Within r2SCAN on HSE06 geometries, F on O's site next to a vacancy of O in HfZrO4 [Pc] (polar orthorhombic phase, Hf and Zr in alternate (001) planes, charge 0, spin 1/2, on the O site with 2 Hf and 1 Zr at a mean 2.11 Å and the O site with 2 Hf and 2 Zr at a mean 2.19 Å, about C1 symmetry, nucleus: Hf with 6 O at 2.07 to 2.38 Å, 3.27 Å from the atom with the most spin) (remark: hardly checked against measurements for such a metal; the orbital term is left out, and may be large; the isotropic part lacks core polarization) is found to have an isotropic ¹⁷⁷Hf hyperfine coupling a of -7.33 MHz and an axial ¹⁷⁷Hf hyperfine coupling b (A∥ = a + 2b) of 3.10 MHz. Within transition-state theory on optB88-vdW//r2SCAN+rVV10 (no better than guessing on published processes), the initial uptake of (2,4-dimethylpentadienyl)(ethylcyclopentadienyl)ruthenium after the inhibitor pyridine (100 Pa; a full layer wherever it stays) on bare TiN(100) compared with a-Si3N4 terminated by 4.3 NH2 and 4.3 NH groups per nm² (at 10 Pa precursor) (remark: r2SCAN+rVV10 missed its lab check on sticking probabilities; first steps on ideal surfaces, not a film's selectivity; one patch of a glass that a learned potential made; the slab has a lower form; this approach missed its lab check on selectivity; uptake on Si3N4 may be too low; uptake on TiN(100) may be too low) is found to have a log10 of the uptake rate on TiN(100) over that on Si3N4 (250 °C) of -57.1 and a log10 of the uptake rate on TiN(100) over that on Si3N4 (350 °C) of -49.0. Within scalar-relativistic r2SCAN, a pair of neutral Te and W atoms in vacuum (lowest-energy electronic solution found, head-on encounter, energy as E_CM) (remark: not checked against measurements) is found to have a distance of closest approach (at 300 eV) of 1.000 Å, a distance of closest approach (at 1000 eV) of 0.747 Å and a distance of closest approach (at 3000 eV) of 0.551 Å. A hydroxyl's O at interstitial H (charge -1; with two electrons trapped on metals) in amorphous In-Zn oxide (In:Zn = 1:1) was studied in LAK ΔSCF on r2SCAN geometries (remark: a learned potential made the glass; without the cell's charged background, about 0.2 eV higher per unit of positive charge; most sites may ionize in a larger cell; some sites aren't minima in HSE06; most sites include a lasting rearrangement of the glass; most sites are probably less stable than at charge +1), where its core-level O 1s binding-energy shift (relative to its element's mean in the defect-free film, mean over 16 sites) equals 1.18 eV, its core-level O 1s binding-energy shift (relative to its element's mean in the defect-free film, lowest of 16 sites) equals 0.19 eV, its core-level O 1s binding-energy shift (relative to its element's mean in the defect-free film, highest of 16 sites) equals 1.93 eV, its core-level O 1s binding-energy shift (relative to its element's mean in the defect-free film, mean over the 6 sites where it's bonded to 2 In and 1 Zn) equals 1.12 eV and its core-level O 1s binding-energy shift (relative to its element's mean in the defect-free film, mean over the 5 sites where it's bonded to 3 In) equals 1.52 eV.